Computed values

Crystal; Space group; System; Functional; Remark; Isotropic ²⁹Si hyperfine coupling a [MHz]; Axial ²⁹Si hyperfine coupling b (A∥ = a + 2b) [MHz]
3C-SiC; F-43m; W on Si's site, 3C polytype, charge 0, spin 1, about Td symmetry, nucleus: Si with 4 C at 1.88 to 1.89 Å, 6.18 Å from the atom with the most spin, mean of 12 alike; HSE06; the isotropic part lacks core polarization; -1.24; -0.08